First-principles data

MS0 gives HgGeSe(11-20) [P3m1] (7.9 Å thick film) an EA of 3.94 eV.
DFT-PBEsol gives CdHg2Se2Te(100) [Cmc2_1] (13.2 Å thick film) an EA of 4.65 eV.
DFT-HSE06 predicts that Cd5ZnSe6(10-10) [P31m] (6.4 Å thick film) has an EA of 3.69 eV.
DFT-HSE06 gives the (100) surface of CsNa2TaS4 [I-42m] (14.4 Å film) an EA of 3.19 eV.